crystal; symmetry; case; theory; remark; result
CoSi; Pnma; (100) surface, 10.6 Å film; HSE; -; calculated band gap 0.00 eV
intermetallic IrRhCoAl₃ (110) surface; P4mm; 4.2 Å film; PBEsol+SOC; -; net moment 0.14 μB/atom
intermetallic MoCo₃Al₂ (101) surface; P4/mmm; 13.1 Å film; DFT-LDA; -; density of states within about 0.2 eV of the Fermi level 0.692 states/eV per atom
In₂Al₃P₃As₂ (010) surface; Cm; 6.1 Å film; HISS+SOC; -; electron affinity 4.66 eV
Ca₂AuO₂Br; R3̄m; -; MACE-MPA-0 (machine-learned potential); -; "elastic constant C44 16.46 GPa; Poisson's ratio (Hill average) 0.329; longitudinal speed of sound in a polycrystal 4.065 km/s; transverse speed of sound in a polycrystal 2.054 km/s; elastic Debye temperature 250.8 K"
intermetallic Fe₃PtNi₂ (110) surface; P4/mmm; 3.6 Å film; HSE; -; "density of states within about 0.2 eV of the Fermi level 0.277 states/eV per atom; largest spin moment on one atom 3.476 μB"
SnGe₁₃ (tin germanide); P1; -; r2SCAN+rVV10; -; density of states within about 0.4 eV of the Fermi level 0.024 states/eV per atom
Ca₂Ru₃O₈ (calcium ruthenium oxide); C2/m; neutral Ca monovacancy, 26-atom cell, from the pure elements; GGA-PBEsol; -; defect formation energy 6.08 eV
TaNb₂B₄ (tantalum niobium boride); Immm; -; GGA-PBEsol; -; volume 10.2 Å³/atom
Ba₅BiAs₂ (barium bismuth arsenide); I4/mcm; neutral Bi monovacancy, 32-atom cell; r²SCAN; -; "mean outward shift of the defect site's first shell of neighbours 0.084 Å; largest shift of a host atom 0.509 Å"
β-Y2Si2O7; C2/m; V substituting for Si, 1 in 6; TM; doubtful; calculated widest gap near the Fermi level 2.980 eV
NbWSe₃Te; P3m1; substitutional As impurity at the Te site (site 2 of 2), 1 in 6; rVV10; -; substitution energy 0.58 eV